DFT results

Within RPBE, a single Ir adatom at a close-packed step on Ir(100) is found to have an energy at the step's foot relative to the terrace of -0.299 eV.

a single Cu adatom at a close-packed step, with Ru in every second site of its edge, of Cu(100) was studied in PBEsol (remark: the added element's arrangement is assumed), where its energy at the step's foot relative to the terrace equals -0.548 eV.